First-principles data

Compound & Symmetry & Case & Theory & Remark & Result & experimental value \\
\hline
ordered Si$_{0.5}$Ge$_{0.25}$Sn$_{0.25}$ & No. 160 & +1.6% axial strain in the [1$\bar{1}$00] direction & GFN1-xTB (tight binding) & - & strain energy 1.555 meV per atom; applied uniaxial stress (σ > 0 for tension) 1.231 GPa & - \\
ScTaMn4 & P-6m2 & - & PET-OMat-S (machine-learned potential) & - & G$_{H}$ 45.29 GPa; isotropic Young's modulus in the Voigt–Reuss–Hill (VRH) scheme 124.7 GPa; C$_{11}$ 234.2 GPa; C$_{12}$ 155.5 GPa; C$_{13}$ 125.0 GPa; C$_{33}$ 236.7 GPa & - \\
IrTiO$_{4}$ & No. 65 & uniaxial ε_[001] = +1.5%, ε$_{⊥}$ = 0 & DFT-LDA & - & density of states N(E) averaged over approximately E$_{F}$ ± 0.2 eV 0.358 states/eV per atom; strain energy 4.038 meV per atom; applied uniaxial stress (σ > 0 for tension) 8.281 GPa & - \\
Ge$_{2}$CO$_{2}$ & No. 119 & - & r2SCAN+rVV10 & - & ΔH$_{f}$ -0.80 eV per atom & - \\
ordered Hg$_{0.25}$Zn$_{0.75}$S$_{0.5}$Se$_{0.5}$ & No. 38 & - & WC & - & atomic volume 22.9 Å^3/atom & - \\
hcp lanthanum metal & - & - & DFT (PBEsol) & - & unit-cell parameter a 3.666 Å; unit-cell parameter c 5.933 Å; theoretical density 6.679 g/cm^3; average nearest-neighbor distance ⟨d$_{NN}$⟩ 3.644 Å; minimum first-shell coordination distance d$_{min}$ of La 3.644 Å; maximum first-shell La–neighbour separation r$_{max}$ 3.666 Å & La (hexagonal, P63/mmc): density = 6.166 g/cm³ \\
Li2Ca2Mg2O5 & P-3m1 & - & PBE+D3(BJ) & - & calculated E$_{gap}$ 4.07 eV & - \\
NaH$_{2}$As$_{3}$O$_{9}$ & No. 2 & +1% biaxial strain in (001), no Poisson relaxation & DFT (PBEsol) & - & average nearest-neighbor distance ⟨d$_{NN}$⟩ 1.569 Å; minimum first-shell coordination distance d$_{min}$ of O 1.008 Å; maximum first-shell O–neighbour separation r$_{max}$ 1.868 Å & - \\
NaCl-type zinc telluride & - & - & DFT (PBEsol) & - & density of states N(E) averaged over approximately E$_{F}$ ± 0.2 eV 0.443 states/eV per atom; ⟨v$_{F}$⟩ 6.470 10⁵ m/s & - \\
A15 triniobium germanide & - & - & optB88-vdW & - & density of states N(E) averaged over approximately E$_{F}$ ± 0.2 eV 1.452 states/eV per atom & - \\
ordered W$_{0.125}$Mo$_{0.875}$ & No. 10 & +2.4% biaxial strain in (100), no Poisson relaxation & PET-MAD-S 1.6 (machine-learned potential) & - & strain energy 24.05 meV per atom; half-trace of the in-plane stress tensor (compression negative) 10.05 GPa & - \\
TiSnPb$_{2}$O$_{6}$ & No. 38 & - & hybrid DFT (HSE06) & doubtful: the step to a band edge, which was taken from another method's bands, may not hold here & calculated E$_{gap}$ 3.18 eV & - \\